Calculated properties

Calculations on W migration by the vacancy mechanism in Ni2Si [Pnma] (on Ni's site, paired with a vacancy of Ni, axes b < a < c) with optB86b-vdW on r2SCAN geometries (remark: not checked against measurements) yield a solute–vacancy binding energy (positive = attractive) of 0.15 eV.